Q: What does DFT-r2SCAN give for Fe7PtNi6 in P4/mmm?
A: The average DOS within approximately ±0.4 eV of the Fermi level is 0.625 states/eV per atom, the electron spin polarization in an energy window around E_F is -55.04 % and the highest spin magnetic moment among all atomic sites is 2.940 μ_B.

Q: What does HISS give for Nb substituting for Zr in ZrVB4 in P6/mmm (1 in 4)?
A: The average DOS within approximately ±0.4 eV of the Fermi level is 0.271 states/eV per atom.